We ran PBE0-D3(BJ)//ωB97X-D3(BJ) on the gas-phase dissociative ionization e⁻ + Cu(OH)(iPr-amd) → Cu(OH)⁺ + iPr-amd + 2 e⁻ (iPr-amd: N,N'-diisopropylacetamidinato) (remark: not checked against measurements) and found that its 0 K thermochemical threshold energy is 12.03 eV.
When the gas-phase dissociative ionization e⁻ + MgCp(NCO) → Mg(NCO)⁺ + Cp + 2 e⁻ is calculated with CCSD(T)//ωB97X-D3(BJ) (remark: not checked against measurements), the 0 K thermochemical threshold energy is 11.46 eV.
When the gas-phase dissociative ionization e⁻ + Pt(OH)(acac) → Pt(acac)⁺ + OH + 2 e⁻ (acac: acetylacetonato) is calculated with r²SCAN-D4//ωB97X-D3(BJ) (remark: not checked against measurements), the 0 K thermochemical threshold energy is 10.60 eV.
When the gas-phase dissociative electron attachment e⁻ + Al(OH)(Me-amd)2 → Al(OH)(Me-amd) + Me-amd⁻ (Me-amd: N,N'-dimethylacetamidinato) is calculated with ωB97M-V//ωB97X-D3(BJ) (remark: not checked against measurements), the 0 K thermochemical threshold energy is 3.18 eV.
We ran PBE0-D3(BJ)//ωB97X-D3(BJ) on the gas-phase dissociative ionization e⁻ + AlMe2(iPr-amd) → AlMe(iPr-amd)⁺ + CH3 + 2 e⁻ (iPr-amd: N,N'-diisopropylacetamidinato) (remark: not checked against measurements) and found that its 0 K thermochemical threshold energy is 8.36 eV.
When the gas-phase dissociative electron attachment e⁻ + BMe3(NHMe2) → BMe2(NHMe2)⁻ (as loosely held pieces) + CH3 is calculated with PBE0-D3(BJ)//ωB97X-D3(BJ) (remark: not checked against measurements), the 0 K thermochemical threshold energy is 4.69 eV.
We ran B2GP-PLYP-D3(BJ)//ωB97X-D3(BJ) on the gas-phase dissociative electron attachment e⁻ + SeH(NiPr2) → Se(NiPr2) + H⁻ (remark: not checked against measurements) and found that its 0 K thermochemical threshold energy is 1.96 eV.
When the gas-phase dissociative ionization e⁻ + Cu(nacnac)(NCMe) → Cu(NCMe)⁺ + nacnac + 2 e⁻ (NCMe: acetonitrile, nacnac: N,N'-dimethyl-2,4-pentanediiminato) is calculated with B2GP-PLYP-D3(BJ)//ωB97X-D3(BJ) (remark: not checked against measurements; spin-contaminated), the 0 K thermochemical threshold energy is 9.98 eV.